Relaxed structures from a DFT study of a kink in the A step (close-packed, with a square microfacet) on the (111) surface of Rh (Fm-3m); unreconstructed, from the vicinal (659) surface with kinks 9.3 Å apart and terraces 8.8 Å wide

They can include metastable forms, forms that only their symmetry keeps from distorting, and reference structures, such as a clean host or a free molecule. Many lattices were held, and may come from another functional.

A slab (76 Rh atoms), relaxed in PBEsol:
76
Lattice="9.6219 0 0 0.7401 8.8198 0 0 0 23.9" pbc="T T F"
Rh 3.099 3.264 6.157
Rh 0.562 3.875 6.305
Rh 7.619 4.47 6.453
Rh 4.99 5.044 6.59
Rh 2.397 5.685 6.739
Rh 9.425 6.293 6.892
Rh 6.836 6.875 7.028
Rh 4.254 7.506 7.18
Rh 1.658 8.131 7.335
Rh 8.707 8.754 7.492
Rh 5.387 0.531 7.623
Rh 2.793 1.161 7.708
Rh 0.183 1.792 7.872
Rh 7.214 2.405 8.036
Rh 4.651 3.01 8.185
Rh 2.029 3.657 8.409
Rh 9.04 4.276 8.59
Rh 6.464 4.897 8.735
Rh 3.88 5.533 8.904
Rh 1.278 6.17 9.072
Rh 8.312 6.787 9.225
Rh 5.728 7.403 9.364
Rh 3.141 8.031 9.508
Rh 10.173 8.647 9.667
Rh 6.845 0.448 9.813
Rh 4.254 1.065 9.952
Rh 1.667 1.679 10.105
Rh 8.697 2.299 10.269
Rh 6.101 2.922 10.422
Rh 3.516 3.541 10.585
Rh 0.923 4.161 10.741
Rh 7.943 4.784 10.933
Rh 5.352 5.412 11.087
Rh 2.765 6.027 11.246
Rh 9.799 6.642 11.424
Rh 7.207 7.269 11.58
Rh 4.621 7.888 11.725
Rh 2.035 8.51 11.872
Rh 8.327 0.31 12.028
Rh 5.741 0.932 12.175
Rh 3.155 1.551 12.32
Rh 0.563 2.178 12.476
Rh 7.597 2.793 12.654
Rh 5.01 3.408 12.813
Rh 2.419 4.036 12.967
Rh 9.439 4.659 13.159
Rh 6.846 5.279 13.315
Rh 4.261 5.897 13.478
Rh 1.665 6.521 13.631
Rh 8.695 7.141 13.795
Rh 6.108 7.755 13.948
Rh 3.517 8.372 14.087
Rh 0.189 0.173 14.233
Rh 7.221 0.789 14.392
Rh 4.634 1.416 14.536
Rh 2.05 2.033 14.675
Rh 9.084 2.65 14.828
Rh 6.482 3.287 14.996
Rh 3.898 3.923 15.165
Rh 1.322 4.544 15.31
Rh 8.333 5.163 15.491
Rh 5.711 5.81 15.715
Rh 3.148 6.415 15.864
Rh 10.179 7.028 16.028
Rh 7.569 7.658 16.192
Rh 4.975 8.289 16.277
Rh 1.655 0.066 16.408
Rh 8.704 0.689 16.565
Rh 6.108 1.314 16.72
Rh 3.526 1.945 16.872
Rh 0.937 2.527 17.008
Rh 7.965 3.135 17.161
Rh 5.372 3.775 17.31
Rh 2.743 4.35 17.447
Rh 9.8 4.945 17.595
Rh 7.263 5.556 17.743

A slab (58 Rh atoms), relaxed in PBEsol:
58
Lattice="9.6219 0 0 0.7401 8.8198 0 0 0 21" pbc="T T F"
Rh 7.909 0.026 6.141
Rh 5.368 0.649 6.29
Rh 2.805 1.243 6.439
Rh 0.182 1.817 6.575
Rh 7.214 2.452 6.714
Rh 4.61 3.065 6.866
Rh 2.024 3.659 7
Rh 9.062 4.282 7.145
Rh 6.474 4.905 7.295
Rh 3.903 5.534 7.454
Rh 1.32 6.129 7.591
Rh 8.347 6.759 7.682
Rh 5.735 7.388 7.836
Rh 3.14 8.007 8.025
Rh 10.193 8.615 8.18
Rh 6.843 0.436 8.399
Rh 4.242 1.057 8.575
Rh 1.661 1.676 8.722
Rh 8.698 2.306 8.89
Rh 6.105 2.944 9.049
Rh 3.509 3.564 9.201
Rh 0.924 4.178 9.334
Rh 7.963 4.804 9.472
Rh 5.373 5.425 9.626
Rh 2.776 6.047 9.782
Rh 9.805 6.654 9.933
Rh 7.22 7.273 10.086
Rh 4.63 7.89 10.263
Rh 2.031 8.514 10.412
Rh 8.331 0.306 10.588
Rh 5.732 0.93 10.737
Rh 3.142 1.547 10.914
Rh 0.557 2.166 11.067
Rh 7.586 2.772 11.218
Rh 4.989 3.395 11.374
Rh 2.399 4.016 11.528
Rh 9.438 4.642 11.666
Rh 6.853 5.255 11.799
Rh 4.257 5.876 11.951
Rh 1.664 6.514 12.11
Rh 8.701 7.144 12.278
Rh 6.12 7.763 12.425
Rh 3.519 8.383 12.601
Rh 0.169 0.205 12.82
Rh 7.222 0.813 12.975
Rh 4.627 1.432 13.164
Rh 2.015 2.061 13.318
Rh 9.042 2.69 13.409
Rh 6.459 3.286 13.546
Rh 3.888 3.914 13.705
Rh 1.3 4.538 13.855
Rh 8.338 5.161 14
Rh 5.752 5.755 14.134
Rh 3.148 6.368 14.286
Rh 10.18 7.003 14.425
Rh 7.557 7.577 14.561
Rh 4.994 8.171 14.71
Rh 2.453 8.794 14.859
